compound	case	theory	remark	result
*CH3OH → *CH3O + *H on CO*-precovered Ru(0001), 5.9 CO* nm⁻²	lateral cell area: 1.02 nm²	optB88-vdW//rev-vdW-DF2	the same calculation in rev-vdW-DF2 missed its lab check on clean surfaces' barriers; any barrier to entering the layer is left out	transition-state level on the energy profile, with the gas-phase reactant as zero -0.03 eV
decomposition of adsorbed Mo(N(CH3)2)4 into Mo(CH3NCH2)(N(CH3)2)3* plus H* on molybdenum ((321) facet) preloaded with 6.6 CO per square nanometre	lateral cell area: 1.67 nm²	rev-vdW-DF2	this method missed its lab check on clean surfaces' barriers	transition-state level on the energy profile, with the gas-phase reactant as zero -2.39 eV; ΔΔE_TS (covered − clean, each vs. gas phase) 1.44 eV
reaction Rh(CH2CHCHCH2)(Cp)* → Rh(Cp)* + CH2CHCHCH2* on Rh(211) precovered with 7.9 O per nm²	lateral cell area: 1.78 nm²	RPBE//rev-vdW-DF2	the surface itself rearranges; the layer rearranges into a higher form than its reference, and a lower one may exist; only an estimate, as no saddle converged	transition-state level on the energy profile, with the gas-phase reactant as zero 0.96 eV